First-principles data

polar orthorhombic (Pca21) HfO2 with Er on 6.25% of the cation sites and compensating vacancies on 1.56% of the O sites (single-domain (001) epitaxial film at +2% in-plane biaxial strain, single Hf30Er2O63 SQS, 1 ∥ long axis, 3 ∥ polarization defined relative to the fluorite phase) was studied in LDA (remark: not checked against measurements), where its piezoelectric coefficient e33 equals -1.91 C/m², its piezoelectric coefficient e31 equals -2.00 C/m², its piezoelectric coefficient e32 equals -1.50 C/m², its piezoelectric coefficient e15 equals -0.39 C/m² and its piezoelectric coefficient e24 equals 0.52 C/m². LaRh3Si2 in Imma, #74 (relaxed using the r2SCAN functional, c the shortest axis and b the longest) was studied in PBEsol + Boltzmann transport with a constant relaxation time (remark: the same calculation in r2SCAN missed its lab check on Hall coefficients for a constant mean free path; so anisotropic that a polycrystal's value can lie far from the mean), where its 295 K ordinary Hall coeff. (low field, B along a, − for electrons, + for holes) equals 8.27 ×10⁻¹⁰ m³/C, its normal Hall coefficient at 295 K (low field along b, negative for n-type conduction) equals 22.6 ×10⁻¹⁰ m³/C, its weak-field ordinary Hall constant at 295 K for a c-axis field (positive if hole-like) equals 22.1 ×10⁻¹⁰ m³/C and its direction-averaged ordinary low-field Hall coefficient R_H at 295 K (negative for electrons) equals 17.7 ×10⁻¹⁰ m³/C. Within ωB97X-D3(BJ), gaseous AlFCl2 (name: dichlorofluoroaluminium) is found to have a ZPE of 0.159 eV. A Ga atom occupying a Hf lattice site (GaHf) in ordered Hf0.5Zr0.5O2 in Pc, #7 (μ_tot(q = +1) = 2 μB, μ_tot(q = 0) = 1 μB, q = +1 in a metastable atomic configuration) was studied in HSE06 (remark: the same atoms are lower as another defect; such energies were too low in their lab check), where its vertical PL energy, conduction band electron captured by the defect at q = +1 equals 3.90 eV. Within DD-r2SCAN, Sb on Al's site in α-Al2O3 in R-3c (net spin 1 μB at charge -1 and 0 μB at charge -2) (remark: such barriers missed their lab check, and real ones can be far lower) is found to have a classical e⁻ capture barrier (CCD curve crossing, q_initial = -1) of 0.05 eV and an activation barrier for capture of an electron at charge -1, Marcus model of 0.03 eV. an In vacancy with added H near the interface of amorphous HfO2 on amorphous In3GaZn2O8 (3.2 Å into the amorphous In3GaZn2O8 from interface 1) was studied in HSE06 (remark: one site in one model; a metastable level; this method missed its lab check), where its E_t − E_v (-1/-2), a-In3GaZn2O8 equals 1.02 eV. An As atom occupying an In lattice site (AsIn) in ZnInGaO4 in R3m, #160 (ordered cell, defect charge +2) was studied in HSE06 (remark: its small supercell probably lowers the symmetry), where its shortest As–O distance around As (×4) equals 1.89 angstrom, its force constant k of the As–O stretch (4 nearest O atoms) equals 4.6 eV/Å², its 5th shortest As–O interatomic distance equals 1.89 angstrom, its bond-stretching force constant k between As and its 5th closest O atom equals 4.2 eV/Å², its 6th shortest As–O interatomic distance equals 1.90 angstrom and its bond-stretching force constant k between As and its 6th closest O atom equals 3.3 eV/Å². single Mn atom on freestanding monolayer 1H-WS2 with one W and its six coordinating S atoms removed (relaxed adsorbed position, 74 atoms per periodic cell of the sheet) was studied in HSE06+rVV10 on r2SCAN+rVV10 geometries, where its highest occupied level relative to vacuum on the atom side equals -5.91 eV and its lowest unoccupied eigenvalue aligned to the electrostatic vacuum potential on the atom's side equals -5.48 eV.